According to PET-OMat-S (machine-learned potential), FeGa2S4 (space group P-42m) (remark: not the ground state; without LO-TO splitting) has a highest-frequency Γ mode without LO–TO splitting of 324 1/cm.
According to PET-MAD-S 1.6 (machine-learned potential), W3Mo5N8 (space group Cm) (remark: without LO-TO splitting) has a highest-frequency Γ mode without LO–TO splitting of 599 1/cm.
At the GGA-PBE level, B2 YZn (remark: without LO-TO splitting) shows a highest-frequency Γ mode without LO–TO splitting of 148 1/cm.
According to EAM (force field), CoAl3 (space group R-3m) (remark: doubtful: it relaxed to a cell whose proportions differ from the given one's by over 8%; without LO-TO splitting) has a highest-frequency Γ mode without LO–TO splitting of 310 1/cm.
According to PET-OMat-S (machine-learned potential), NbW (space group Cmmm) (+1.5% [010] uniaxial strain) (remark: without LO-TO splitting) has a highest-frequency Γ mode without LO–TO splitting of 217 1/cm.
At the GGA-PBEsol level, GaAl2N3 (space group P3m1) (remark: without LO-TO splitting) shows a highest-frequency Γ mode without LO–TO splitting of 773 1/cm.
According to PBE+D3(BJ), In3GaSe3S (space group P3m1) (biaxially strained by -1.5% in the (0001) plane) (remark: without LO-TO splitting) has a highest-frequency Γ mode without LO–TO splitting of 282 1/cm.
At the PET-OMAD-S (machine-learned potential) level, Sc2YN3 (space group P-3m1) (remark: without LO-TO splitting) shows a highest-frequency Γ mode without LO–TO splitting of 633 1/cm.
At the PBE+D2 level, Si5Ge3 (space group P-43m) (remark: without LO-TO splitting) shows a highest-frequency Γ mode without LO–TO splitting of 479 1/cm.
At the GGA-PBEsol level, CSi2N4 (space group P2_1/m) (-1% [010] uniaxial strain) (remark: without LO-TO splitting) shows a highest-frequency Γ mode without LO–TO splitting of 1198 1/cm.
At the r²SCAN level, MoPt2-type VNi2 (+2% [100] uniaxial strain, lateral dimensions fixed) (remark: without LO-TO splitting) shows a highest-frequency Γ mode without LO–TO splitting of 269 1/cm.
According to GGA-PBE, RbKBrI (space group P4/mmm) (biaxially strained by +1.2% in the (001) plane) (remark: without LO-TO splitting) has a highest-frequency Γ mode without LO–TO splitting of 95 1/cm.
According to MACE-MPA-0 (machine-learned potential), Ge5S4Se (space group Immm) (remark: without LO-TO splitting) has a highest-frequency Γ mode without LO–TO splitting of 237 1/cm.
At the r²SCAN level, hcp Hf (remark: without LO-TO splitting) shows a highest-frequency Γ mode without LO–TO splitting of 93 1/cm.
At the GGA-PBEsol level, NaCa (space group P4/mmm) (on the lattice of SrCa) (remark: without LO-TO splitting) shows a highest-frequency Γ mode without LO–TO splitting of 117 1/cm.
According to GGA-PBEsol, SnPbS2 (space group P4/mmm) (remark: without LO-TO splitting) has a highest-frequency Γ mode without LO–TO splitting of 144 1/cm.
According to PET-OMAD-S+D3(BJ) (machine-learned potential), BaMg2Bi2 (space group P-3m1) (biaxially strained by +3% in the (0001) plane) (remark: without LO-TO splitting) has a highest-frequency Γ mode without LO–TO splitting of 223 1/cm.
At the SCAN level, NbTa (space group P4/mmm) (remark: without LO-TO splitting) shows a highest-frequency Γ mode without LO–TO splitting of 173 1/cm.
According to GFN1-xTB (tight binding), fluorite-type CoSi2 (biaxially strained by -0.8% in the (110) plane) (remark: without LO-TO splitting) has a highest-frequency Γ mode without LO–TO splitting of 347 1/cm.
According to PET-OMat-S (machine-learned potential), NiSnNb2O8 (space group C2/m) (remark: without LO-TO splitting) has a highest-frequency Γ mode without LO–TO splitting of 900 1/cm.
At the SevenNet-0 (machine-learned potential) level, InGa2AlO6 (space group R3) (remark: without LO-TO splitting) shows a highest-frequency Γ mode without LO–TO splitting of 645 1/cm.
According to PET-OMat-S (machine-learned potential), FeS (space group P6_3/mmc) (remark: doubtful: it relaxed to a cell whose proportions differ from the given one's by over 8%; without LO-TO splitting) has a highest-frequency Γ mode without LO–TO splitting of 347 1/cm.
At the GGA-PBEsol level, MoWO6 (space group P4/mmm) (+1.5% biaxial strain in the (001) plane, other dimensions held) (remark: without LO-TO splitting) shows a highest-frequency Γ mode without LO–TO splitting of 918 1/cm.
At the GGA-PBE level, ordered MgTe0.5Se0.5 (space group P-6m2) (remark: without LO-TO splitting) shows a highest-frequency Γ mode without LO–TO splitting of 329 1/cm.